Calculations on Sr5Si6 in Cmmm with r2SCAN yield a shortest Si–Si distance of 2.42 Å and a shortest Sr–Si bond length of 3.23 Å.
With r2SCAN, we obtain for LaCu2Al10 in Fmmm a shortest Cu–Al bond length of 2.57 Å, a shortest Al–Al distance of 2.58 Å and a shortest La–Al bond length of 3.26 Å.
With r2SCAN, we obtain for Mn2NiRh5B2 in P4/mbm a shortest Rh–B bond length of 2.12 Å, a shortest Ni–Rh bond length of 2.53 Å and a shortest Mn–B bond length of 2.54 Å.
With r2SCAN, we obtain for Sm3Rh in Pnma a shortest Sm–Rh bond length of 2.79 Å.
With r2SCAN, we obtain for Na3CrPu3S8 in R-3m a shortest Cr–S bond length of 2.49 Å, a shortest Pu–S bond length of 2.76 Å and a shortest Na–S bond length of 2.88 Å.
With r2SCAN, we obtain for Ca3MgPt3 in Cmcm a shortest Mg–Pt bond length of 2.63 Å, a shortest Pt–Pt distance of 2.67 Å and a shortest Ca–Pt bond length of 3.01 Å.
With r2SCAN, we obtain for hR6-calcium disilicide a shortest Si–Si distance of 2.38 Å and a shortest Ca–Si bond length of 3.01 Å.
With r2SCAN+rVV10, we obtain for V2WSe4S2 in P3m1 a shortest W–S bond length of 2.43 Å and a shortest V–Se bond length of 2.47 Å.
With r2SCAN, we obtain for Na2Pd3Si in R-3m a shortest Pd–Si bond length of 2.48 Å and a shortest Na–Na distance of 2.76 Å.
Calculations on NiPdCuZn in F-43m with r2SCAN yield a shortest Ni–Cu bond length of 2.53 Å, a shortest Pd–Cu bond length of 2.53 Å and a shortest Pd–Zn bond length of 2.53 Å.
Calculations on Sr2Ir3In5 in Cmc21 with r2SCAN yield a shortest Ir–In bond length of 2.69 Å and a shortest Sr–Ir bond length of 2.93 Å.
Calculations on SrGaSn in P-6m2 with r2SCAN yield a shortest Ga–Sn bond length of 2.63 Å and a shortest Sr–Sn bond length of 3.55 Å.
Calculations on NdScGe in I4/mmm with r2SCAN yield a shortest Sc–Ge bond length of 2.91 Å and a shortest Nd–Ge bond length of 3.18 Å.
With r2SCAN, we obtain for MgSi2B12 in Pnma a shortest B–B distance of 1.75 Å, a shortest Si–B bond length of 1.99 Å and a shortest Mg–B bond length of 2.35 Å.
With r2SCAN, we obtain for Ca2MgAu3 in P-3m1 a shortest Mg–Au bond length of 2.85 Å and a shortest Ca–Au bond length of 2.97 Å.
Calculations on Cs6SrBr8 in R-3 with r2SCAN+rVV10 yield a shortest Sr–Br bond length of 3.05 Å and a shortest Cs–Br bond length of 3.59 Å.